DFT results

Lu$_3$Ca (space group P$\bar{6}$m2) was studied in r2SCAN meta-GGA (remark: doubtful), where its basal-plane Drude plasma energy ħω_p equals 1.949 eV. Within GGA-PBEsol, PdBa (space group R$\bar{3}$m) is found to have a basal-plane Drude plasma energy ħω_p of 1.810 eV, a (ρλ)_avg over directions of 54.93 10⁻¹⁶ Ω m², a basal-plane ρλ of 58.93 10⁻¹⁶ Ω m² and a ρλ along the c-axis of 48.36 10⁻¹⁶ Ω m².